Pt2CoPdNi4Si4 (I4mm, tetragonal) by r²SCAN → density 10.22 g/cm³, mean distance to the nearest neighbour 2.296 Å, lattice constant a 4.944 Å, lattice constant c 12.00 Å, mean distance from Pd to its 13 nearest neighbours 2.743 Å, mean distance from Co to its 13 nearest neighbours 2.732 Å
SrMg5 (P6/mmm, hexagonal) by SCAN → energy of formation -0.04 eV/atom
Heusler TaCo2Ga (1 1 0), film thickness 4.2 Å by r²SCAN → net moment 0.24 μB/atom
IrAg2Zn5 (C2/m, monoclinic), neutral N(i) defect, supercell of 32 atoms by r²SCAN → largest shift of a host atom 0.377 Å
SrAu3Zn2 (P6/mmm, hexagonal) by HSE06 → energy of formation -0.46 eV/atom
Ru2Pt5AgAl7 (Cm, monoclinic), neutral V(Ru) defect (site 1 of 2), 45-site supercell, all Δμ = 0 relative to the elemental phases by HSE06 (remark: doubtful: it includes the strain energy of another functional's geometry) → defect formation energy 1.02 eV
α-iron disilicide, Sb(Fe) defect, substituted fraction x = 1/8 by r²SCAN → lattice constant a 2.797 Å, lattice constant c 5.122 Å, mean distance from the doped site to its 8 nearest neighbours 2.687 Å, change in volume per atom 9.238 %
La2Zn3Al6 (P31m, trigonal) by rev-vdW-DF2 → density of states within about 0.4 eV of the Fermi level 0.294 states/eV per atom